Simulation summary

Formula & Case & Functional & Remark & d_Br-Si (new bond, product) [Å] \\
\hline
amorphous SiO2 with 4.1 F per nm² & ligand transfer F* + HBr → Br* + HF, which hands Br to a top Si atom (originally bonded to 3 O and 1 F), 1.45 nm² cell & r2SCAN+rVV10 & one patch of a glass that a learned potential made; the surface is metastable, as it has a lower form & 2.17 \\